Computed values

At the r2SCAN level, Mg2ZnCdSe4 (Cm) (+3% biaxial strain in the (010) plane, other dimensions held) shows a mean NN distance of 2.574 Å, a distance from selenium to the closest atom in its first coordination shell of 2.513 Å and a maximum first-shell Se–neighbour separation r_max of 2.714 Å. At the r2SCAN+rVV10 level, PtSnSeS2 (C2/m) (-2.25% biaxial strain in the (010) plane, other dimensions held) shows a mean NN distance of 2.384 Å, a distance from sulfur to the closest atom in its first coordination shell of 2.339 Å and a maximum first-shell S–neighbour separation r_max of 2.429 Å. According to r2SCAN, Mg3ZnO4 (Pmm2) (+3% biaxial strain in the (001) plane, other dimensions held) has a mean NN distance of 2.032 Å, a distance from magnesium to the closest atom in its first coordination shell of 2.026 Å and a maximum first-shell Mg–neighbour separation r_max of 2.173 Å. According to r2SCAN, YCd2SbO6 (R3) (on the lattice of YCd2AsO6) has a mean NN distance of 2.012 Å and a mean distance between the antimony site and the 6 closest atoms of 1.954 Å. According to r2SCAN, Rb2NaInI4 (P2/m) (+1.5% biaxial strain in the (100) plane, other dimensions held) has a mean NN distance of 3.487 Å, a distance from rubidium to the closest atom in its first coordination shell of 3.639 Å and a maximum first-shell Rb–neighbour separation r_max of 3.771 Å. At the r2SCAN level, La2GaSi2Ge (P-6m2) (on the lattice of La2GaAl2Ge) shows a mean NN distance of 2.763 Å and a mean distance between the silicon site and the 3 closest atoms of 2.494 Å. At the r2SCAN level, InAlO3 (R3m) (+1.5% uniaxial strain along [11-20], other dimensions held) shows a mean NN distance of 1.941 Å, a distance from indium to the closest atom in its first coordination shell of 2.166 Å and a maximum first-shell In–neighbour separation r_max of 2.200 Å. At the r2SCAN level, Ga3AlP2As2 (Fmm2) (+1.8% shear strain between [010] and [001]) shows a mean NN distance of 2.389 Å, a distance from gallium to the closest atom in its first coordination shell of 2.372 Å and a maximum first-shell Ga–neighbour separation r_max of 2.447 Å. According to r2SCAN, In3Al2As4Sb (R3m) (on the lattice of Ga3Al2As4Sb) has a mean NN distance of 2.459 Å and a mean distance between the indium site and the 4 closest atoms of 2.559 Å. According to r2SCAN, CaScCu2Si2 (P-3m1) (on the lattice of CaScCu2Ga2) has a mean NN distance of 2.660 Å and a mean distance between the silicon site and the 10 closest atoms of 2.837 Å. According to r2SCAN, LiTiRhPb (F-43m) (+1% uniaxial strain along [001], other dimensions held) has a mean NN distance of 2.762 Å, a distance from titanium to the closest atom in its first coordination shell of 2.762 Å and a maximum first-shell Ti–neighbour separation r_max of 2.762 Å. According to HSE06, CaVZnF6 (P312) (+3.6% biaxial strain in the (0001) plane, other dimensions held) has a mean NN distance of 2.118 Å, a distance from calcium to the closest atom in its first coordination shell of 2.365 Å and a maximum first-shell Ca–neighbour separation r_max of 2.365 Å. According to HSE06, Al3Ga2Sb2As3 (Cm) (+1% biaxial strain in the (001) plane, other dimensions held) has a mean NN distance of 2.514 Å, a distance from gallium to the closest atom in its first coordination shell of 2.476 Å and a maximum first-shell Ga–neighbour separation r_max of 2.643 Å. According to r2SCAN+D3(BJ), PdPbS4 (C2/m) (on the lattice of PdSnS4) has a mean NN distance of 2.431 Å and a mean distance between the lead site and the 6 closest atoms of 2.630 Å. According to r2SCAN, PdNiSi (P4/nmm) (on the lattice of PdNiGe) has a mean NN distance of 2.374 Å and a mean distance between the silicon site and the 9 closest atoms of 2.499 Å. At the r2SCAN level, GeSi2 (I-4m2) (+2.4% uniaxial strain along [001], other dimensions held) shows a mean NN distance of 2.398 Å, a distance from germanium to the closest atom in its first coordination shell of 2.413 Å and a maximum first-shell Ge–neighbour separation r_max of 2.417 Å.